First-principles data

At the PW6B95-D3(BJ)//ωB97X-D3(BJ) level, the gas-phase reaction Si(CH3)3(N(CH3)2) + Si(O)(OSiH3)3 → Si(CH3)3(N(CH2)(CH3)) + Si(OH)(OSiH3)3 (second reactant: a molecular model of a non-bridging oxygen, which is an Si-O radical; surface modeled: silica) (remark: not checked against measurements) shows a ΔHr(T = 298 K) of -128.7 kJ/mol.
At the optB88-vdW//rev-vdW-DF2 level, CCC* → C2* + C* on Al-terminated Al3Ta(110) (remark: the same calculation in rev-vdW-DF2 missed its lab check; the surface itself rearranges) shows an activation energy (Ea) relative to the adsorbed reactant state of 2.92 eV.
At the PBE0-D3(BJ) on r²SCAN+rVV10 geometries level, one Ne atom in Si42C10O64 model of amorphous silicon oxycarbide containing 9 at.% carbon and no hydrogen (at one cell's bottleneck, in a ring of 7 Si and 7 O atoms, centred 2.28 Å from the nearest atom of the undisturbed glass, closest contact Ne to O 2.43 Å) (remark: not checked against measurements; the glass is a bond-switching model) shows an overall permeation barrier along the optimal minimum-energy path (MEP) through the glass, referenced to the isolated gas species of 0.32 eV and a bottleneck energy of the easiest diffusion path through the glass, relative to the most stable site of 0.39 eV.
At the r²SCAN+rVV10//rev-vdW-DF2 level, the reaction Ti(NH)Cl3* → TiCl3* + NH* on N/Ti-terminated TiN(100) (remark: the same calculation in rev-vdW-DF2 missed its lab check) shows an activation energy (Ea) relative to the adsorbed reactant state of 2.65 eV.
At the rev-vdW-DF2 level, the reaction CH3CCH* → CH3CC* + H* on Mo(321) (remark: this method missed its lab check) shows an activation energy (Ea) relative to the adsorbed reactant state of 0.65 eV and a transition-state energy referenced to the vapour-phase reactant of -3.08 eV.
At the DD-r²SCAN level, migration of the Y_Ga–V_Ga pair in GaAs (path: the lowest for long-range travel, charge -3) (remark: the same calculation in r2SCAN missed its lab check) shows a ΔP_min, lowest principal value of the transition-state elastic dipole tensor less the orientational average of the ground-state one (P > 0 for expansion) of -6.5 eV, an intermediate principal component of the activation elastic dipole, saddle point minus orientation-averaged ground state (positive if it expands the crystal) of 3.1 eV and a ΔP_max, largest principal elastic dipole of the transition state after subtracting the orientation-averaged ground-state dipole (positive for dilatation of the crystal) of 4.9 eV.
At the ωB97M-V/SMD//B3LYP-D4 level, the intermediate in the aqueous cleavage of the Si-N bond of Si(OH)2-NH in the ring Si(OH)2NH(SiH2NH)2 (a cluster model of silicon nitride) by HF2⁻ (3 further explicit waters, etchant at 1 mol/L, associative path; at this point: adduct) shows a Si-N WBO (bond to leaving group) of 0.42, an IAO partial charge of the central Si of 1.85 e, an IAO partial charge of the leaving nitrogen atom of -0.95 e and a Si–F Wiberg index for the newly created bond of 0.50.
At the scalar-relativistic r²SCAN level, a two-atom system of uncharged K and Pd in free space (lowest electronic state found, spin-unrestricted) shows a net unpaired electron count at an internuclear distance of 1.2 Å of 1, a net unpaired electron count at an internuclear distance of 1.3 Å of 1, a net unpaired electron count at an internuclear distance of 1.4 Å of 1, a net unpaired electron count at an internuclear distance of 1.5 Å of 1, a net unpaired electron count at an internuclear distance of 1.6 Å of 1 and a net unpaired electron count at an internuclear distance of 1.8 Å of 1.
At the r²SCAN+rVV10 level, initially bare monoclinic ZrO2(-111), after adsorbing 0.8 HF per nm² (1.33 nm² cell) shows a ⟨q_Bader⟩, added H, CN_O = 1 of 0.58 e and a d_H-O (avg.), added H bound to 1 O of 0.963 Å.
At the r2SCAN level, a free-standing 0.7 nm thick (10-10) film of Ru (P63/mmc) (6 atomic layers, both faces Ru-terminated and cut 0.78 Å above the next layer, with 8.7 Cl atoms/nm² adsorbed in an ordered layer on the top face) (remark: magnetic here, unlike the bulk, perhaps spuriously) shows a relaxed interlayer spacing d_1,2 (layers numbered from the top) of 0.825 Å, a relaxed interlayer spacing d_2,3 (layers numbered from the top) of 1.544 Å and a relaxed interlayer spacing d_3,4 (layers numbered from the top) of 0.731 Å.
According to r²SCAN + SOC, Hf2Al3 (Fdd2) (r2SCAN structure, axes c < a < b) has an average carrier speed at the Fermi level of 4.39 ×10⁵ m/s.
According to PBE0-D3(BJ), the gas-phase reaction Te(NEt2)2 + NH3 → Te(NH2)(NEt2) + HNEt2 (remark: not checked against measurements; the barrier from the reactants' complex may be much higher) has a single-step enthalpy of the transition state relative to separated reactants at 298 K of 59.8 kJ/mol and an entropy change from separated reactants to the transition state of one step (298 K, 1 bar) of -155 J/(mol K).
According to RPBE, P incorporated on the Si sublattice where Si-terminated CoSi2(111) meets Ta-terminated WC-type TaN(0001) in a coincidence lattice (one solute atom per 0.86 nm², matched at 7:12 surface cells, rotated by 10.9°, TaN strained by -2.2% and -2.2%) (remark: the same calculation in r2SCAN missed its lab check; an idealized interface, with no sites tried inside the TaN; the conductor would break within itself first) has an effect of solute on work of separation, per solute atom, Rice-Wang (positive = cohesion-enhancing, negative = embrittling), CoSi2-side fracture surface carrying the solute of -0.30 eV.
According to r²SCAN + SOC, cubic ReO3 (Pm-3m, #221) (r2SCAN structure) has a ρλ at constant λ of 13.4 ×10⁻¹⁶ Ω m².
At the LDA on r²SCAN+rVV10 geometries level, a slab model of the orthorhombic Pca21 HfO2 (001) surface (free-standing, 6 cation layers) (polar axis c, 1×2 cell, with 1 × (OH⁻ added on the positive face and H⁺ added on the negative face) per 52 Å² cell) (remark: not checked against measurements; sensitive to the arrangement of H) shows a vacuum level offset ΔE_vac (positive polar face minus negative polar face) of 0.73 eV.
At the PBEsol level, the Σ97 (978)[11-2] symmetric tilt grain boundary in bcc W (remark: not checked against measurements) shows a separation work of 5.28 J/m².
At the RPBE ΔSCF on r²SCAN+rVV10 geometries level, a C atom (bonded to O and Mo; one of 3 alike) of intact adsorbed Mo(CO)6 on bare Ir(111) (coverage 0.98 per nm²) (remark: its lab check passed, but had no case like this; at best metastable, as a reacted form is lower) shows a C 1s core-level binding energy (CLBE, Fermi-level reference, aligned to one measured peak) of 285.49 eV.
At the B2GP-PLYP-D3(BJ)//ωB97X-D3(BJ) level, gaseous Sc(SH)2⁻ (singlet, anion of: bis(sulfanyl)scandium) shows an Eel(S = 1) − Eel(S = 0) of 0.51 eV.
According to r²SCAN+rVV10, SiO2(101) (α-cristobalite, starting termination 4.9 F/nm², then O → 2 F at 3.7 sites/nm²) (1.63 nm² cell) (remark: from a provisional projection) has a back-bond strength as mean ICOHP before modification, Si–O bonds that stay intact at surface Si bonding to 1 added F of -9.07 eV and a back-bond strength as mean ICOHP after modification, intact Si–O bonds of surface Si bonded to 1 added F of -9.22 eV.
According to RPBE//rev-vdW-DF2, the reaction Ru(Me-amd)2(CO)* → Ru(Me-amd)(CO)* + Me-amd* on Ru/Si-terminated CsCl-type RuSi(110) (Me-amd: N,N'-dimethylacetamidinate) (remark: this method puts whole depositions too far uphill) has a ΔE_rxn (species adsorbed separately) of -0.59 eV.
According to HISS, the self-trapped-hole peroxide state (q = +2) in amorphous InGaZnO4 (remark: a learned potential made the glass; not checked against measurements, and a related check on crystals missed) has a site-to-site standard deviation of the +2/0 thermodynamic transition level (sites at the valence band edge) of 0.17 eV and a site-to-site spread (1σ) in the +2/0 transition level above Ev for sites at the top of the valence band of 0.19 eV.
At the ωB97M-V//ωB97X-D3(BJ) level, gaseous Rh(OH)⁺ (cation of: hydroxorhodium) (remark: a ground state's spin is unsure) shows a spin multiplicity of the ground state of 4.
At the r2SCAN level, an O atom (bonded to 3 Ga; 3.03 Å from the defect) at an O vacancy holding one H (charge +1; as H on metal; the missing O was bonded to 3 Ga; nearest metals Ga at 1.8 Å, Ga at 2.0 Å, Ga at 2.3 Å, Ga at 3.1 Å and Ga at 3.2 Å) in amorphous form of Ga2O3 (remark: such values missed their lab check; a learned potential made the glass) shows a ¹⁷O QCC (C_Q) of 5.54 MHz and a quadrupolar asymmetry of 0.74.
At the r²SCAN+rVV10 level, Sc single atom + V_S(top) in free-standing 1T-ZrS2 monolayer (where it lands from below) (remark: the spin state depends on the k-mesh) shows a Hirshfeld spin moment of Sc of 0.03 μB and a total spin moment M_tot of 1 μB.
According to detailed balance with unit sticking on rev-vdW-DF2, atomic I adsorbed on Si-terminated C49-TiSi2(021) (axes a < c < b) (remark: this method missed its lab check on binding energies) has a lg(k_des/s⁻¹) at T = 200 °C of -15.5, a lg(k_des/s⁻¹) at T = 300 °C of -10.3 and a lg(k_des/s⁻¹) at T = 400 °C of -6.7.
According to B2GP-PLYP-D3(BJ)//ωB97X-D3(BJ), the gas-phase dissociative ionization e⁻ + Ni(C2Me2)(CO)3 → Ni(C2Me2)(CO)2⁺ + CO + 2 e⁻ (C2Me2: 2-butyne) (remark: not checked against measurements; the double hybrid and the other functionals disagree) has a thermodynamic energy threshold E_thr at 0 K of 9.83 eV.
At the r²SCAN on r²SCAN+rVV10 geometries level, a C atom (bonded to 3 H and C; one of 3 alike) of intact adsorbed AlEt3 on bare RuAl(110) (coverage 1.00 per nm²) shows a ground-state q_Bader(C) of 0.02 e, a Bader atomic charge q(C) in the core-hole final state, hole charge counted of -1.09 e, a Bader electrons gained by the adsorbate upon core-hole creation (overestimates the charge transfer) of 0.49 and a spread of initial-state C 1s binding-energy shifts over like sites (maximum minus minimum) of 0.51 eV.
According to LAK + Boltzmann transport with a constant mean free path, Y5Ru2 (C2/c) (r2SCAN structure, axes b < c < a) (remark: not checked against measurements) has a three-axis-averaged transverse orbital Δρ/ρ(0) at Bℓ = 100 T nm (ℓ the mean free path) of 5.5 %, a three-axis-averaged transverse orbital Δρ/ρ(0) at Bℓ = 1000 T nm (ℓ the mean free path) of 110 %, a three-axis-averaged longitudinal orbital magnetoresistance at Bλ = 100 T·nm of 2.8 % and a three-axis-averaged longitudinal orbital magnetoresistance at Bλ = 1000 T·nm of 47 %.
According to r²SCAN+rVV10, an antiparallel bilayer of MoS2 in AbA CbC stacking (sites lettered from the bottom, anions in capitals) (remark: not checked against measurements) has a relative stacking energy (AbA BaB set to zero) of 15.14 meV per unit cell.
At the ωB97M-V//ωB97X-D3(BJ) level, the gas-phase dissociation TaO(OMe)⁺ → TaO⁺ + OCH3 (remark: not checked against measurements) shows a ΔE_diss(0 K) of 5.26 eV.
At the harmonic transition-state theory on rev-vdW-DF2 level, the surface reaction NH3* + I* ⟶ NH2* + HI* on the Co/Si-terminated CoSi(100) slab (remark: this method missed its lab check on barriers) shows a log10 of the forward rate constant in s⁻¹ at 200 °C, per site at unit coverages of -0.2, a log10 of the forward rate constant in s⁻¹ at 300 °C, per site at unit coverages of 2.0, a log10 of the forward rate constant in s⁻¹ at 400 °C, per site at unit coverages of 3.5 and a log10 of the reverse rate constant in s⁻¹ at 300 °C, per site at unit coverages of 10.6.
At the ωB97M-V/SMD//B3LYP-D4 level, the intermediate in the aqueous cleavage of the P-O bond of [PH(O)2-OPH(O)2]²⁻ by water (3 further explicit waters, in pure water, associative path; at this point: adduct) (remark: continuum solvation is poor at so high a charge) shows a P-O WBO (bond to leaving group) of 0.44, an IAO partial charge of the central P of 1.92 e and an IAO partial charge of the leaving oxygen atom of -1.02 e.